With r2SCAN with hybrid band edges, we obtain for 1L WSe2 with an a-Nb0.5Zr0.5O1.37N0.59 overlayer (remark: a learned potential made the glass; this method failed its lab check) an electron barrier of -0.256 eV and a hole barrier of 1.893 eV.